r2SCAN+rVV10 with spin–orbit coupling gives Re substitutional at the Hf site of freestanding single-layer 1T-HfSe₂ (remark: such values missed their lab check) a (0/-) level relative to the valence band maximum of 0.69 eV, a (0/-) level's depth below the conduction band minimum of 0.09 eV, an ε(0/-1) vs. vacuum of -5.02 eV, a (-/2-) level relative to the valence band maximum of 1.08 eV, a (-/2-) level's depth below the conduction band minimum of -0.29 eV and an ε(-1/-2) vs. vacuum of -4.64 eV.
r2SCAN with spin–orbit coupling + Boltzmann transport with a constant mean free path gives AsPt₅Tl (P4/mmm) (r2SCAN-relaxed structure) (remark: not checked against measurements) a three-axis-averaged transverse orbital Δρ/ρ(0) at Bℓ = 100 T nm (ℓ the mean free path) of 1.1 %, a three-axis-averaged transverse orbital Δρ/ρ(0) at Bℓ = 1000 T nm (ℓ the mean free path) of 45 %, a longitudinal orbital MR ratio [ρ(B) − ρ(0)]/ρ(0) at Bℓ = 100 T nm, three-axis mean of 0.30 % and a longitudinal orbital MR ratio [ρ(B) − ρ(0)]/ρ(0) at Bℓ = 1000 T nm, three-axis mean of 13 %.
PBEsol predicts that interstitial O in a stack of amorphous SiO₂ between Mo(110) electrodes with 1.8 more O per nm² (1.4 Å from the terminating plane of the electrode at interface 2, density per area 8.9×10¹³ cm⁻²) (remark: one site in one model; includes a wider rearrangement of the stack; not checked against measurements) has an E_f at the electrode's E_F (O₂ molecule reference) of -3.83 eV.
harmonic transition-state theory on optB88-vdW//rev-vdW-DF2 gives I atom transfer from adsorbed CH₃I to the Al-terminated Al₃Ti(110) surface, leaving CH₃* (remark: the same calculation in rev-vdW-DF2 missed its lab check on barriers) a log10 k_fwd (s⁻¹) at 200 °C of 7.3, a log10 k_fwd (s⁻¹) at 300 °C of 8.2, a log10 k_fwd (s⁻¹) at 400 °C of 8.8, a log₁₀(k_−1/s⁻¹), reverse step, per site with θ = 1 for each reacting adsorbate, T = 300 °C of -4.0 and a log10 of the reactive sticking coefficient at 300 °C of -2.9.